Calculated properties

| Compound | Symmetry | Method | Remark | Result |
|---|---|---|---|---|
| ZrTe2 | C2/m | r²SCAN | without LO-TO splitting | highest Γ-point phonon frequency 217 1/cm |
| Zn5CdSTe4Se | Cm | rev-vdW-DF2 | - | V/N 27.8 Å3/atom |
| W-Mo-Ni-Al compound WMoNiAl | F-43m | LDA | - | V/N 13.7 Å3/atom |
| FeVF6 | Fm-3m | PBEsol | not the ground state; doubtful: the cells may be in different spin or electronic states, so their differences needn't come from the stated change | wavenumber of the lowest-lying optical phonon at the Brillouin zone centre (negative if imaginary) -693.0 1/cm |